DFT results

r2SCAN with hybrid band edges gives amorphous Si0.7Hf0.3O1.71N0.19 on GaN (remark: a learned potential made the glass) a valence band offset of GaN with respect to Si0.7Hf0.3O1.71N0.19 of 1.114 eV.